Computed values

H at an interstitial site in amorphous In-Ga-Zn oxide (In:Ga:Zn = 5:1:6 at. ratio) (162-atom sample no. 4, Fermi level at the conduction band minimum, against ½H2) was studied in r2SCAN (remark: a learned potential made the glass; not checked against measurements), where its formation energy at the most stable site (charge +1) equals -1.15 eV, its formation energy at the most stable site (charge -1, counting only the hydride at -1) equals 1.05 eV and its formation energy at the most stable site (charge -1, as a hydroxyl beside two trapped electrons) equals 0.66 eV.

Within r2SCAN, Cr migration by the interstitial mechanism in wurtzite AlN [P63mc] (path: the lowest for long-range travel within one plane, charge +3) (remark: a rival form or path lies close; the supercell may bias an open shell's anisotropy; not checked against measurements) is found to have a migration barrier at a hydrostatic volume change of -1.5% of 2.527 eV, a migration barrier at a hydrostatic volume change of +1.5% of 2.372 eV, a migration barrier at -2% biaxial strain in the (001) plane of 2.516 eV, a migration barrier at +2% biaxial strain in the (001) plane of 2.345 eV, a migration barrier at -1% strain under uniaxial stress along [100] in the most favourable orientation of 2.416 eV and a migration barrier at +1% strain under uniaxial stress along [100] in the most favourable orientation of 2.358 eV.

Within ωB97M-V/C-PCM//B3LYP-D4, the aqueous etch step in which H2O cleaves the Si-Si bond of Si(GeH$_3$)(SiH$_3$)(OH)-SiH$_3$ (cluster model of SiGe) (3 further explicit waters, in pure water, an alternative to the lowest path found, associative path) (remark: this method missed its lab check) is found to have a Gibbs energy barrier at 25 °C (largest rise from the reactants or any minimum reached first) of 119.4 kJ/mol.

Within HSE06 ΔSCF on r2SCAN geometries, a Zn atom (neighbours O at 1.93, 2.06, 2.07, 2.17 and 2.22 Å; nearest metal Zn at 2.66 Å) in InGaZnO$_4$ in the amorphous phase (defect-free, quenched sample 8) (remark: not checked against measurements; a learned potential made the glass) is found to have a core-level Zn 2p binding-energy shift (relative to its element's mean in the defect-free film) of 0.02 eV.

Within LAK + Boltzmann transport with a constant relaxation time, LaPtGa [Pnma, orthorhombic] (r2SCAN structure, axes b < a < c) (remark: the same calculation in r2SCAN missed its lab check on Hall coefficients for a constant mean free path; the mean Hall coefficient's sign depends on the scattering that is assumed) is found to have an ordinary weak-field Hall coefficient at 295 K (negative if electron-like) (field along a) of 5.05 ×10⁻¹⁰ m³/C, an ordinary weak-field Hall coefficient at 295 K (negative if electron-like) (field along b) of -2.93 ×10⁻¹⁰ m³/C, an ordinary weak-field Hall coefficient at 295 K (negative if electron-like) (field along c) of 3.42 ×10⁻¹⁰ m³/C and an ordinary weak-field Hall coefficient at 295 K (negative if electron-like) (averaged over directions) of 1.85 ×10⁻¹⁰ m³/C.

The reaction O-H* + Ru(tmm)(CO)3 → O-Ru(CO)3(tmm·H)* (Ru(tmm)(CO)3 = tricarbonyl(trimethylenemethane)ruthenium) at a full inhibitor layer of trimethoxy(propyl)silane (bound by Si(nPr)(OMe)3 + H* → SiC5H13O2* + CH4O; 1.6 per nm²) on amorphous Ta2O5 with 4.7 OH per nm² (1.27 nm² cell, gas at 10 Pa) was studied in transition-state theory on ωB97M-V//r2SCAN+rVV10 (remark: not checked against measurements; a higher saddle may lie on the way; an unconfirmed saddle; one patch of a glass that a learned potential made; the product can fall back, so it assumes a further step that takes 1 s; the slab has a lower form; with estimated vibrations), where its log10 of the net rate per site in s⁻¹, ignoring competing reactions (150 °C) equals -9.8, its log10 of the net rate per site in s⁻¹, ignoring competing reactions (250 °C) equals -8.1 and its log10 of the net rate per site in s⁻¹, ignoring competing reactions (350 °C) equals -8.3.

Within PBEsol (partly with r2SCAN force constants) + T-matrix and Boltzmann transport, Ga$_{\mathrm{Al}}$ in B3 AlSb (neutral, 1e20 defects/cm³) (remark: the same calculation in r2SCAN missed its lab check) is found to have a reduction of the lattice thermal conductivity at 300 K of 17 % and an added thermal resistivity at 300 K of 5.1 m K/kW.

An O atom (bonded to 3 In at 2.06 to 2.18 Å) in amorphous indium gallium zinc oxide with an atomic ratio of In:Ga:Zn = 2:2:1 (defect-free, quenched sample 5) was studied in HSE06 on r2SCAN geometries (remark: such values missed their lab check; a learned potential made the glass), where its quadrupole coupling C_Q of ¹⁷O equals 5.59 MHz.

the conversion of Mo(NH$_2$)F* and H* to Mo(NH$_2$)* and HF* on the mixed Mo–N termination of β-Mo$_2$N(001) was studied in rev-vdW-DF2 (remark: the saddle is only one stage's, and another may be higher; DFT didn't follow the whole path), where its Mo-F distance in the transition state (breaking bond) equals 3.58 Å, its F-H distance in the transition state (forming bond) equals 0.97 Å, its magnitude of the transition state's imaginary frequency (rigid slab) equals 40 cm-1, its net Bader charge on the adsorbate in the transition state equals -0.19 e and its zero-point correction to the forward barrier equals 0.08 eV.

an isolated Mo adatom on C2/m-phase Al$_8$Mo$_3$(201) with Al surface termination (top atoms shifted to the lowest form found in the cut's own cell, cell with β = 101°) was studied in RPBE (remark: the same calculation in r2SCAN missed its lab check on pure metals' adatoms; a lower form of the defect may exist; may not be converged with the cell's size; this form of the face wouldn't be stable in equilibrium), where its migration barrier (along [0-10]) equals 0.95 eV and its activation energy of diffusion, formation plus migration (along [0-10], stoichiometric crystal at 300 °C) equals 1.62 eV.

An In atom (bonded to 6 O; to 5 O without the defect; 3.04 Å from the defect) at interstitial H (charge -1; as H on metal; nearest metals In at 1.8 Å, Ga at 1.9 Å, In at 2.8 Å, In at 3.0 Å and In at 3.2 Å) in amorphous In-Ga-Zn oxide (In:Ga:Zn = 3:1:1) was studied in LAK on r2SCAN geometries (remark: such values missed their lab check, which had only other elements; a learned potential made the glass; usually not the lowest form at this charge), where its quadrupole coupling C_Q of ¹¹⁵In equals 218 MHz.

Within HSE06, Sc$_{\mathrm{C}}$ in zinc-blende SiC (charge +1, Sc relaxed off the site, like an interstitial beside a vacancy) (remark: from a small supercell, whose images affect the defect strongly) is found to have a distance from Sc to C (the 3 nearest C among the neighbors of Sc and of its starting site) of 2.13 Å, a stretching force constant between Sc and C (the 3 nearest C among the neighbors of Sc and of its starting site) of 9.1 eV/Å², a distance from Sc to Si (the 3 nearest Si among the neighbors of Sc and of its starting site) of 2.30 Å, a stretching force constant between Sc and Si (the 3 nearest Si among the neighbors of Sc and of its starting site) of 15.9 eV/Å², a distance from Sc to Si (the 4th nearest Si among the neighbors of Sc and of its starting site) of 2.93 Å and a stretching force constant between Sc and Si (the 4th nearest Si among the neighbors of Sc and of its starting site) of 1.6 eV/Å².

the gas-phase reaction Ti(tBu)(OMe)3 → Ti(OMe)3 + tBu was studied in ωB97M(2)//PBE0-D3(BJ), where its bond dissociation enthalpy at 298 K equals 210.3 kJ/mol.

Within r2SCAN, a Zn atom (bonded to 4 O; 3.48 Å from the defect) at an O vacancy (charge +2; the missing O was bonded to 1 In, 1 Ga and 1 Zn; nearest metals In at 2.8 Å, Zn at 2.9 Å, Ga at 3.1 Å, In at 3.3 Å and Ga at 3.5 Å) in amorphous indium gallium zinc oxide with an atomic ratio of In:Ga:Zn = 2:3:1 (remark: not checked against measurements; a learned potential made the glass; includes a lasting rearrangement of the glass; without the cell's charged background, about 0.2 eV higher per unit of positive charge; with the core hole its sign may differ) is found to have an initial-state Zn 1s binding-energy shift (relative to its element's mean in the defect-free film) of 0.12 eV and an initial-state Zn 1s binding-energy shift (relative to the same atom without the defect) of -0.01 eV.

Within HSE06, O interstitial in amorphous In-Ga-O (In:Ga = 1:2) (at a site where it rests at charge 0 as a peroxide ion, with O bonded to Ga at 1.97 Å, Ga at 1.99 Å, and O bonded to Ga at 2.13 Å, In at 2.23 Å, Fermi level at the conduction band minimum, against ½O2) (remark: a learned potential made the glass; not checked against measurements, and a related check on crystals missed; a single hole may be bound too weakly; one site in one model) is found to have a formation energy (charge -1) of 0.67 eV.

Within r2SCAN+rVV10, Si-doped tetragonal ZrO$_2$ (P42/nmc) with 6.25% of the cation sites substituted (clamped to the polar phase's (111) plane at +1% biaxial strain, in its own lowest orientation, one quasi-random Zr30Si2O64 cell) (remark: the tetragonal cell is distorted, and is tetragonal only on average) is found to have an effective coordination number of Si of 4.0, a mean bond length of Si of 1.673 Å, an effective coordination number of Zr of 6.4, a mean bond length of Zr of 2.136 Å, an effective coordination number of O of 3.0 and a mean bond length of O of 2.075 Å.